PET-OMAD-S (machine-learned potential) run on monoclinic TiSiP2 [No. 6] finished: volume = 14.5 Å3/atom
HSE06 hybrid DFT run on rhombohedral SnGe2C [No. 160] finished: volume = 19.3 Å3/atom
r2SCAN meta-GGA run on Ba6Bi3IBr2 [C2/m] finished: volume = 45.0 Å3/atom
r2SCAN meta-GGA run on rhombohedral ZrTiN2 [No. 166] finished: volume = 10.8 Å3/atom
AM05 run on cubic zinc peroxide, ε_biax = -4.5% in the (001) plane finished: volume = 9.2 Å3/atom
DFT (PBEsol) run on orthorhombic CoAg7 [No. 69] finished: volume = 15.9 Å3/atom
r2SCAN+rVV10+SOC run on monoclinic TiNbGe2Si2 [No. 5] finished: volume = 15.0 Å3/atom
HSE06 hybrid DFT run on monoclinic BaSr2Pb3S6 [No. 12] finished: volume = 28.0 Å3/atom
SOGGA run on cubic Cs2RbSbF6 [No. 225] finished: volume = 22.4 Å3/atom
DFT-LDA run on triclinic ZnGa2Se3Te [No. 1] finished: volume = 24.5 Å3/atom
DFT (PBEsol) run on Ag2SnS2Te [Cmc21] finished: volume = 26.2 Å3/atom
PET-OMAD-S (machine-learned potential) run on orthorhombic TaNbNi6 [No. 65] finished: volume = 11.9 Å3/atom